crystal & symmetry & case & functional & remark & formation energy [eV] \\
\hline
Ge$_5$SiN$_8$ & I$\bar{4}$, tetragonal & neutral nitrogen vacancy ($\mathrm{V_{N}}$) (next to 3 Ge), 28-atom cell, from the pure elements & PET-OMat-S (machine-learned potential) & - & 2.15 \\
Hf$_3$NbN$_4$ & Pm$\bar{3}$m, cubic & neutral antisite hafnium on the niobium sublattice ($\mathrm{Hf_{Nb}}$), 32-atom cell, from the pure elements & PET-MAD-S 1.6 (machine-learned potential) & - & -1.81 \\
Ga$_4$Al$_3$As$_7$ & R3m, rhombohedral & neutral arsenic vacancy ($\mathrm{V_{As}}$) (site 6 of 7), 56-atom cell, from the pure elements & DFT-r2SCAN & - & 4.32 \\
Al$_2$CTe & R3m, rhombohedral & neutral hydrogen interstitial ($\mathrm{H_{i}}$), 28-atom cell, from the pure elements & DFT-PBEsol & - & -0.17 \\
La3Al3N2O6 & Cm & neutral Al vacancy (3-fold site), 28-atom cell, from the pure elements & DFT-PBEsol & - & 7.82 \\
InGa3Se4 & P21/m & neutral Ga vacancy (site 2 of 3), 32-atom cell, from the pure elements & r2SCAN+D3(BJ)-ATM & doubtful: it includes the strain energy of another functional's geometry & 3.11 \\
Se & P3$_1$21, trigonal & neutral vacancy ($\mathrm{V_{Se}}$), 27-atom cell, from the pure elements & DFT (LDA) & doubtful: it includes the strain energy of another functional's geometry & 1.44 \\
HfZrO$_4$ & I4$_1$/a, tetragonal & neutral oxygen vacancy ($\mathrm{V_{O}}$), 24-atom cell, from the pure elements & DFT-r2SCAN & - & 6.46 \\
HfSnO$_4$ & Cmmm, orthorhombic & neutral oxygen vacancy ($\mathrm{V_{O}}$) (next to 1 Hf and 2 Sn), under +3% of biaxial strain in the (001) plane ({001} on the underlying tetragonal axes), 24-atom cell, from the pure elements & DFT-PBEsol & - & 4.21 \\
Ge$_5$Si$_3$ & Cm, monoclinic & neutral interstitial germanium ($\mathrm{Ge_{i}}$), 32-atom cell, Si-rich & PET-MAD-S 1.6 (machine-learned potential) & - & 3.91 \\
NaLiTaNbO$_6$ & R3, rhombohedral & neutral interstitial lithium ($\mathrm{Li_{i}}$), 40-atom cell, from the pure elements & r2SCAN+rVV10 & doubtful: it includes the strain energy of another functional's geometry & -0.53 \\
PdTe$_2$ & Pa$\bar{3}$, cubic & neutral tellurium vacancy ($\mathrm{V_{Te}}$), 24-atom cell, Te-rich & rev-vdW-DF2 & doubtful & 1.74 \\
CdZn$_5$S$_5$Se & P3m1, trigonal & neutral sulfur vacancy ($\mathrm{V_{S}}$) (site 1 of 5), 36-atom cell, from the pure elements & PET-OMat-S (machine-learned potential) & - & 3.55 \\
rocksalt HfN & - & neutral hafnium vacancy ($\mathrm{V_{Hf}}$), 32-atom cell, N-rich & DFT-PBEsol & - & -1.28 \\
TiSn$_2$Se$_6$ & P$\bar{3}$m1, trigonal & neutral antisite tin on the titanium sublattice ($\mathrm{Sn_{Ti}}$), 36-atom cell, from the pure elements & DFT-r2SCAN & doubtful: it includes the strain energy of another functional's geometry & 2.82 \\
Sb4Te5Se & P1 & neutral Te vacancy (site 1 of 5), 30-atom cell, from the pure elements & DFT-PBEsol & - & 1.28 \\
SnGe$_2$Si$_7$ & Cm, monoclinic & neutral germanium vacancy ($\mathrm{V_{Ge}}$) (next to 4 Si), 30-atom cell, from the pure elements & DFT-PBE & - & 3.08 \\
HfTaCN & R3m, rhombohedral & neutral nitrogen vacancy ($\mathrm{V_{N}}$), 28-atom cell, from the pure elements & DFT-PBE & doubtful: it includes the strain energy of another functional's geometry & 2.60 \\
SrC2-II & C2/c & neutral Sr interstitial, 24-atom cell, Sr-rich & DFT-PBE & - & 3.08 \\
K$_2$PtH$_6$ & Fm$\bar{3}$m, cubic & neutral potassium vacancy ($\mathrm{V_{K}}$), 36-atom cell, from the pure elements & SevenNet-0 (machine-learned potential) & - & 1.99 \\
W$_2$Mo$_2$SSe$_7$ & P3m1, trigonal & neutral selenium vacancy ($\mathrm{V_{Se}}$) (site 4 of 7), 36-atom cell, from the pure elements & PBE+D3(BJ) & - & 3.07 \\
Ga$_4$Al$_2$N$_5$P & P3m1, trigonal & neutral aluminum vacancy ($\mathrm{V_{Al}}$) (next to 1 N), 36-atom cell, from the pure elements & PET-OMat-S (machine-learned potential) & - & 0.87 \\
InAlNSb & R3m & neutral Sb vacancy, 28-atom cell, from the pure elements & DFT-PBEsol & - & 0.33 \\
Mg$_2$ZnS$_3$ & Immm, orthorhombic & neutral antisite zinc on the sulfur sublattice ($\mathrm{Zn_{S}}$) (site 2 of 2), 30-atom cell, from the pure elements & DFT-PBE & - & 4.49 \\
Ti$_2$CN & P4/mmm, tetragonal & neutral titanium vacancy ($\mathrm{V_{Ti}}$) (next to 4 C and 2 N), 32-atom cell, from the pure elements & PET-MAD-S 1.6 (machine-learned potential) & - & 6.57 \\
In3GaAl2Sb6 & P3m1 & neutral In vacancy (site 1 of 3), 36-atom cell, from the pure elements & DFT (LDA) & doubtful: it includes the strain energy of another functional's geometry & 2.39 \\
Ge$_7$Si & Cmm2, orthorhombic & neutral germanium vacancy ($\mathrm{V_{Ge}}$) (site 3 of 5), 32-atom cell, Ge-rich & SevenNet-l3i5 (machine-learned potential) & - & 1.88 \\
ZrTiSi$_2$ & Pmn2$_1$, orthorhombic & neutral nitrogen interstitial ($\mathrm{N_{i}}$), 32-atom cell, from the pure elements & DFT-PBEsol & - & -0.02 \\
rutile GeO2 & P42/mnm & neutral Li interstitial, 24-atom cell, O-rich & DFT-r2SCAN & doubtful: it includes the strain energy of another functional's geometry & 0.77 \\
Sn$_2$SiGe$_3$ & P3m1, trigonal & neutral tin vacancy ($\mathrm{V_{Sn}}$) (site 2 of 4), 36-atom cell, from the pure elements & DFT (LDA) & doubtful: it includes the strain energy of another functional's geometry & 1.41 \\
SnGeO$_4$ & Cmmm, orthorhombic & neutral tin vacancy ($\mathrm{V_{Sn}}$), 24-atom cell, from the pure elements & DFT-PBEsol & doubtful & 11.04 \\
InGaAsBi & Pmm2, orthorhombic & neutral antisite indium on the bismuth sublattice ($\mathrm{In_{Bi}}$), under +2.4% of biaxial strain in the (100) plane ({100} on the underlying tetragonal axes), 32-atom cell, from the pure elements & RPBE+D3 & doubtful: it includes the strain energy of another functional's geometry & 0.09 \\